Simulation summary

crystal, symmetry, case, method, remark, E_surf [J m⁻²]
beta-sodium azide, -, "(10-10) slab, film 6.3 angstroms in thickness", rMS-RPBEl, doubtful: it includes the strain energy of another functional's geometry, 0.28
Ba1 Bi2 Li4, #166, "(10-11) slab, film 12.4 angstroms in thickness", SCAN+rVV10, doubtful: it includes the strain energy of another functional's geometry, 0.52
Ge2 Ir1 Pd1, #31, "(100) slab, film 7.3 angstroms in thickness", DFT (PBEsol), -, 1.73
Cu1 Fe1 Pd3, #63, "(110) slab, film 7.6 angstroms in thickness", DFT (PBEsol), -, 2.10
Ca2 Cu2 Ga1, #15, "(100) slab, film 13.7 angstroms in thickness", r2SCAN meta-GGA, -, 0.76
Cu2 Mn1 Ni1, #139, "(100) slab, film 5.3 angstroms in thickness", MACE-MPA-0 (machine-learned potential), -, 1.65
N2 V1 Zr2, #12, "(110) slab, film 4.1 angstroms in thickness", DFT-LDA, doubtful: it includes the strain energy of another functional's geometry, 3.00
Ba1 Pd1 Sn1, #198, "(110) slab, film 10.0 angstroms in thickness", AM05, doubtful: it includes the strain energy of another functional's geometry, 0.76
Hg1 Rb1 Sb1 Se3, #14, "(001) slab, film 8.4 angstroms in thickness", HSE06 hybrid DFT, -, 0.13
Hg1 S1 Te3 Zn3, #156, "(11-20) slab, film 6.4 angstroms in thickness", HSE12s, doubtful: it includes the strain energy of another functional's geometry, 0.15
Ag2 Al1, #129, "(101) slab, film 11.1 angstroms in thickness", r2SCAN+rVV10, -, 1.23
CsPdCl3, Ibam, "(110) surface, 8.3 Å film", HSE06 hybrid DFT, -, 0.13
Cd1 Sn1 Te4 Zn2, #82, "(100) slab, film 16.3 angstroms in thickness", r2SCAN meta-GGA, -, 0.24
Sc1 Te1 Y1, #129, "(100) slab, film 12.6 angstroms in thickness", DFT (PBEsol), -, 1.01
Ra2 Si1, #225, "(110) slab, film 11.4 angstroms in thickness", DFT (PBEsol), -, 0.45
Sb₂Te₃ (antimony tritelluride), #43, "(110) slab, film 9.5 angstroms in thickness", DFT-LDA, -, 0.29
Ag1 I4 Li2 Na1, #121, "(100) slab, film 16.5 angstroms in thickness", DFT (PBEsol), -, 0.30
Ag1 Al3, #59, "(100) slab, film 8.7 angstroms in thickness", vdW-DF-cx, doubtful: it includes the strain energy of another functional's geometry, 1.27
Ba1 Ca1 Zn1, #12, "(010) slab, film 6.7 angstroms in thickness", HSE06 hybrid DFT, doubtful: it includes the strain energy of another functional's geometry, 0.42
Mn₂B (dimanganese boride), #70, "(010) slab, film 5.3 angstroms in thickness", r2SCAN+rVV10, doubtful: it includes the strain energy of another functional's geometry, 2.68
Ag1 Cu2 Ga1 Sc4, #166, "(10-10) slab, film 5.4 angstroms in thickness", r2SCAN meta-GGA, -, 1.47
NbCo2, P63/mmc, "(10-10) surface, 12.2 Å film", PET-OMat-S (machine-learned potential), -, 2.49
Mn1 V10, #12, "(100) slab, film 6.9 angstroms in thickness", DFT (PBEsol), -, 3.07
HfNiAuAl, P-3m1, "(10-10) surface, 3.7 Å film", DFT (PBEsol), -, 2.31
Al2 Ba3 Sn2, #71, "(100) slab, film 9.1 angstroms in thickness", PET-OMAD-S (machine-learned potential), -, 0.66
NpO₂ (neptunium(IV) oxide), #225, "(110) slab, film 7.5 angstroms in thickness", MACE-MPA-0 (machine-learned potential), -, 1.23
NbAu2Ag, R3m, "(11-20) surface, 8.7 Å film", HSE06 hybrid DFT, doubtful: it includes the strain energy of another functional's geometry, 1.31
Ca3 In1 N3, #63, "(001) slab, film 5.0 angstroms in thickness", r2SCAN+rVV10, doubtful: it includes the strain energy of another functional's geometry, 0.80
Ag3 Au1 In1, #160, "(11-20) slab, film 7.4 angstroms in thickness", SevenNet-l3i5 (machine-learned potential), -, 0.60
Hg4 Mg1 Se5, #119, "(100) slab, film 4.3 angstroms in thickness", BEEF-vdW, doubtful: it includes the strain energy of another functional's geometry, 0.19
Ag2 Ba1 Sn2, #139, "(100) slab, film 9.6 angstroms in thickness", PBEsol+D3(BJ), doubtful: it includes the strain energy of another functional's geometry, 1.12
Ge1 Sc2 Te4, #2, "(001) slab, film 19.2 angstroms in thickness", HSE06 hybrid DFT, doubtful: it includes the strain energy of another functional's geometry, 0.87